crystal	space group	system	functional	remark	result
Al$_2$PSb	R3m	-	PBEsol	-	a 4.103 Å; lattice constant c 40.39 Å; ρ 3.498 g cm⁻³; average nearest-neighbor distance ⟨d$_{NN}$⟩ 2.463 Å; d$_{min}$(P–first shell) 2.369 Å; longest P bond length in the first coordination shell 2.465 Å
RbPtF6	R-3	on the lattice of KPtF6	PBEsol	-	DOS near E$_F$ (about ±0.2 eV) 1.342 states/eV per atom
ZnInGaTe4	I-4	-	r²SCAN	doubtful	m$_e$* 0.14 m0
NbZn$_2$Ga	P4/mmm	-2.25% uniaxial strain along [100], other dimensions held	LAK	-	DOS near E$_F$ (about ±0.2 eV) 0.188 states/eV per atom; Fermi-surface average of v$_F$ 8.273 10⁵ m/s
HfSiO$_4$	P6$_3$mc	on the lattice of TiSiO4	GW (G₀W₀@HSE06)	-	calculated lowest direct band-gap energy E$_{dir}$ 7.652 eV
Nb6Mn4AgPd	I4/mmm	-	SevenNet-0 (machine-learned potential)	-	enthalpy of formation -0.08 eV/atom
RhPt5	Cmmm	+3% biaxial strain in the (010) plane, other dimensions held	LDA	-	DOS near E$_F$ (about ±0.2 eV) 2.049 states/eV per atom
ZrSn$_2$S$_6$	R$\bar{3}$	-	rVV10	-	volume per atom 23.8 Å^3/atom
Ga$_2$Al$_2$S$_2$Te$_3$Se	P1	-	PBEsol	-	v$_L$ (polycrystal) 3.388 km/s; v$_t$ (polycrystal) 2.020 km/s; Debye temperature from elastic wave velocities 221.7 K
V$_3$P	Pm$\bar{3}$n	-	HISS	-	bulk modulus K 254 GPa
Li2Lu2STe3	C2	-	PBEsol	-	enthalpy of formation -1.14 eV/atom
Li$_6$PO$_5$I	F$\bar{4}$3m	-	r²SCAN	-	m$_e$* 0.52 m0
HfTi$_4$S$_{10}$	C2/m	+1.6% biaxial strain in the (001) plane	PBEsol0	-	calculated electronic band gap 1.44 eV
Mg$_2$Y$_2$Cu$_2$As$_3$P	Cm	-	r²SCAN	doubtful	m$_e$* 0.52 m0
SrMnRuP$_2$	I$\bar{4}$m2	-	PBEsol	not the ground state	volume per atom 17.1 Å^3/atom
YAgSe$_2$	P$\bar{3}$m1	-	r²SCAN	-	enthalpy of formation -1.42 eV/atom
Rh$_7$Ga	Fm$\bar{3}$m	+2.4% uniaxial strain along [001], other dimensions held	r2SCAN+rVV10+SOC	-	DOS near E$_F$ (about ±0.2 eV) 1.031 states/eV per atom; strain energy per atom 9.574 meV per atom; uniaxial stress σ (positive in tension) 9.017 GPa
Ag$_{10}$PtAu	Fmmm	-	r²SCAN	-	DOS near E$_F$ (about ±0.4 eV) 0.264 states/eV per atom
Zn$_4$STe$_3$	P3m1	-	optB88-vdW	-	VRH shear modulus G 22.11 GPa; Hill-averaged Young's modulus 57.43 GPa; c$_{11}$ 77.45 GPa; c$_{12}$ 35.38 GPa; c$_{13}$ 26.46 GPa
EuMn$_2$Sb$_2$	P3m1	-	r2SCAN+SOC	-	DOS near E$_F$ (about ±0.2 eV) 0.795 states/eV per atom; largest on-site spin moment 6.490 μB; magnitude of the largest atomic orbital magnetic moment 0.236 μB
CdHg4Zn3S8	R3m	-	PET-OMat-S (machine-learned potential)	-	VRH shear modulus G 20.71 GPa; Hill-averaged Young's modulus 55.20 GPa; c$_{11}$ 83.34 GPa; c$_{12}$ 37.55 GPa; c$_{13}$ 37.90 GPa; c$_{33}$ 104.1 GPa
NaLiSn$_2$Br$_6$	R3	on the lattice of NaLiSn2Cl6	PBEsol	-	lowest zone-centre optic mode frequency (negative when imaginary) 43.29 1/cm
GeB	Iba2	-	HSE06	-	calculated electronic band gap 0.00 eV
BaZn$_2$Sn$_3$	P6/mmm	-	r2SCAN+SOC	-	enthalpy of formation -0.22 eV/atom